Computed values

Compound & Space group & measured & Functional & Remark & Result \\
\hline
rocksalt lead telluride & - & band gap = 0.29 eV (NaCl type, at L) & DFT-PBEsol & - & calculated bandgap energy 0.61 eV \\
C15 ScIr2 & Fd-3m & - & DFT-PBE & - & electronic density of states near the Fermi level (within about 0.4 eV) 0.737 states/eV per atom \\
Pb5S4Se & R-3m & - & DFT-PBE & doubtful: it includes the strain energy of another functional's geometry & formation enthalpy -0.55 eV per atom \\
Ga$_2$GeSiO$_7$ & Cm & - & DFT-PBEsol & - & a 6.161 angstrom; length of lattice vector b 8.247 angstrom; unit-cell parameter c 4.842 angstrom; ρ 4.896 g cm⁻³; mean nearest-neighbor separation 1.733 angstrom; β (conventional cell) 103.8 ° \\